First-principles data

## tetragonal CuOSSc [#129]
DFT-HSE06 results
theoretical E$_{g}$^dir: 2.791 eV
orientationally averaged effective hole mass (harmonic average): 0.728 m_0

## monoclinic BiGaIn$_{2}$S$_{6}$ [#11]
r²SCAN+D4 results
cell volume per atom: 23.4 Å^3/atom

## tetragonal ordered AmAs$_{0.5}$P$_{0.5}$ [#123]
DFT-PBEsol results
Hill-averaged Poisson ratio: 0.247
polycrystalline longitudinal elastic wave velocity v$_{l}$: 3.692 km/s
transverse sound velocity v$_{t}$ of the polycrystalline aggregate: 2.139 km/s
Debye characteristic temperature from elastic data: 246.9 K

## orthorhombic ordered CoZnSn$_{0.5}$Si$_{0.25}$Ge$_{0.25}$ [#44]
vdW-DF-cx results
remark: doubtful: it includes the strain energy of another functional's geometry
excess enthalpy over a mechanical mixture of Amm2 Co$_{2}$Zn$_{2}$SnSi and Amm2 Co$_{2}$Zn$_{2}$SnGe: 0.829 meV per atom

## orthorhombic Ag$_{3}$Al$_{2}$Au$_{8}$ [#65], (010)-oriented surface, 14.9 Å film
DFT (LDA) results
remark: doubtful
density of states N(E) averaged over approximately E$_{F}$ ± 0.2 eV: 0.241 states/eV per atom

## MgCd2Se2Te [P3m1], (11-20) surface, 4.4 Å film
DFT-HSE06 results
mean nearest-neighbour distance: 2.573 Å
film thickness measured between the outermost atomic centers: 3.088 Å
shortest interatomic distance d$_{min}$: 2.492 Å

## monoclinic As$_{2}$Ga$_{4}$In$_{3}$P$_{5}$ [#8], neutral F interstitial defect, 42-atom cell, from the pure elements
vdW-DF-cx results
remark: doubtful: it includes the strain energy of another functional's geometry
formation energy E$_{f}$: -1.80 eV

## monoclinic Ga$_{2}$S$_{2}$Se [#12]
DFT (LDA) results
theoretical energy band gap: 0.00 eV

## monoclinic La$_{4}$O$_{4}$SSe$_{3}$ [#8]
DFT-PBEsol results
theoretical energy band gap: 0.58 eV

## Fe2PdPt5 [I4/mmm]
EAM (force field) results
remark: not the ground state
compression modulus: 270 GPa

## Ni2SnSb [P-6m2]
OFR2 results
density of states N(E) averaged over approximately E$_{F}$ ± 0.2 eV: 0.504 states/eV per atom
average Fermi velocity: 6.420 10⁵ m/s

## CuO$_{6}$RhSr$_{2}$, (100)-oriented film, about 10 Å thick, with S for the outermost O
DFT-PBEsol results
mean nearest-neighbour distance: 2.033 Å
thickness d from the bottommost to the topmost atom: 11.82 Å
shortest interatomic distance between a substituted site and the remainder of the film: 2.080 Å

## rutile O$_{2}$Sn [#136], (101)-oriented surface, 5.3 Å film
DFT-PBEsol results
surface formation energy: 1.45 J m-2

## PdAl2 [Fm-3m], Sb substituting for Al, 1 in 32
r²SCAN+rVV10 results
remark: doubtful
density of states N(E) averaged over approximately E$_{F}$ ± 0.4 eV: 0.318 states/eV per atom

## cubic Fe$_{4}$Si$_{4}$Y$_{3}$ [#217]
WC results
density of states N(E) averaged over approximately E$_{F}$ ± 0.4 eV: 0.876 states/eV per atom

## BaTeI [C2/m], neutral I-on-Te antisite, 30-atom cell, from the pure elements
optB88-vdW results
remark: doubtful: it includes the strain energy of another functional's geometry
formation energy E$_{f}$: -0.84 eV

## B20 PtAl [P213]
DFT-PBEsol results
remark: doubtful
density of states N(E) averaged over approximately E$_{F}$ ± 0.4 eV: 0.198 states/eV per atom

## tetragonal MoNb$_{5}$Pt$_{2}$ [#115]
DFT-r2SCAN results
cell volume per atom: 17.0 Å^3/atom

## hexagonal Al$_{3}$NiY$_{3}$Zn$_{2}$ [#189]
DFT-PBEsol results
cell volume per atom: 19.0 Å^3/atom

## hexagonal La$_{3}$PtRh$_{2}$Sn$_{3}$ [#189], (10$\bar{1}$0)-oriented surface, 19.4 Å film
DFT-HSE06 results
remark: doubtful: it includes the strain energy of another functional's geometry
surface formation energy: 1.10 J m-2

## Rb2VCl5Br [I4mm], neutral Br vacancy, 36-atom cell, from the pure elements
DFT-r2SCAN results
remark: doubtful: the run may have ended in a false, metastable or unconverged electronic or spin state
formation energy E$_{f}$: 0.29 eV

## rhombohedral GaLa$_{2}$Y$_{2}$Zn$_{3}$ [#160]
DFT-r2SCAN results
density of states N(E) averaged over approximately E$_{F}$ ± 0.4 eV: 0.841 states/eV per atom
Hill shear modulus: 30.02 GPa
modulus of elasticity (Hill average): 76.58 GPa
excess enthalpy over a mechanical mixture of R$\bar{3}$m La$_{4}$Zn$_{3}$Ga and R$\bar{3}$m Y$_{4}$Zn$_{3}$Ga: 22.17 meV per atom
Hill-averaged Poisson ratio: 0.275
polycrystalline longitudinal elastic wave velocity v$_{l}$: 4.004 km/s

## orthorhombic ordered Sr$_{0.5}$Ca$_{0.5}$PdP [#25]
vdW-DF2 results
formation energy per atom: -1.02 eV per atom

## Cu2SiTe3 [Fdd2], (010) surface, 12.5 Å film
DFT-r2SCAN results
electron affinity (EA): 4.96 eV

## InGa3Sb4 [R3m], neutral In vacancy (site 2 of 2), 48-atom cell, from the pure elements
DFT-PBEsol results
remark: doubtful
formation energy E$_{f}$: 1.40 eV

## trigonal Ag$_{3}$InMg$_{2}$ [#164], (10$\bar{1}$0)-oriented surface, 8.1 Å film
DFT-HSE06 results
remark: doubtful
workfunction: 3.76 eV

## monoclinic B$_{3}$O$_{15}$P$_{3}$PbSr$_{2}$ [#5]
optB86b-vdW results
remark: doubtful: it includes the strain energy of another functional's geometry
formation energy per atom: -2.68 eV per atom

## monoclinic Mo$_{7}$N$_{8}$Ta [#8], C-for-N substitution (site 5 of 6), 1 in 16
DFT-PBEsol results
ΔE$_{sub}$: 1.09 eV

## rhombohedral O$_{3}$SrTi [#160]
SevenNet-l3i5 (machine-learned potential) results
c$_{44}$: 25.02 GPa
Hill-averaged Poisson ratio: 0.345
polycrystalline longitudinal elastic wave velocity v$_{l}$: 5.970 km/s
transverse sound velocity v$_{t}$ of the polycrystalline aggregate: 2.900 km/s
Debye characteristic temperature from elastic data: 419.5 K
lab value: O3SrTi (Pm-3m): Debye temperature = 433 K (oxygen-deficient, n-type); O3SrTi (perovskite, Pm-3m): Poisson's ratio = 0.226 (298 K, Hill average of single-crystal elastic constants, ultrasonic pulse), longitudinal speed of sound = 8.03 km/s (isotropic aggregate), transverse speed of sound = 4.77 km/s (isotropic aggregate)

## ZrTi3Nb3, (001) film, about 15 Å thick (on the ordered crystal's own axes), with Hf for the outermost Zr
HSE12s results
workfunction: 3.31 eV

## tetragonal AuGa$_{4}$Pd$_{3}$Sr$_{2}$ [#115]
r²SCAN+rVV10 results
density of states N(E) averaged over approximately E$_{F}$ ± 0.4 eV: 0.473 states/eV per atom

## orthorhombic AuSr$_{2}$ [#58], (001)-oriented surface, 11.2 Å film
optB88-vdW results
remark: doubtful: it includes the strain energy of another functional's geometry
surface formation energy: 0.59 J m-2